Simulation summary

We ran HSE06 on Ga at the Al position in sapphire (Al2O3) (charge +1, spin 1/2, about C1 symmetry, nucleus: Al with 6 O at 1.82 to 2.00 Å, 1.85 Å from the atom with the most spin) and found that its ²⁷Al nuclear quadrupole coupling constant (NQCC) is -2.89 MHz, its asymmetry parameter η is 0.76, its net spin within the atom's Voronoi cell is -0.009 electrons, its site-projected net spin of s character (PAW sphere) is -0.003 electrons, its integrated p spin density inside the atomic PAW sphere is -0.005 electrons and its N_d↑ − N_d↓ in the atom's PAW sphere is -0.002 electrons. When N on Al's site in wurtzite AlN [P63mc] (charge +3, spin 1/2, about Cs symmetry, nucleus: Al with 4 N at 1.88 to 1.91 Å, 4.77 Å from the atom with the most spin, mean of 2 alike) is calculated with HSE06 (remark: the sign means little, as η is near 1), the ²⁷Al nuclear quadrupole coupling constant (NQCC) is 2.61 MHz and the asymmetry parameter η is 0.96.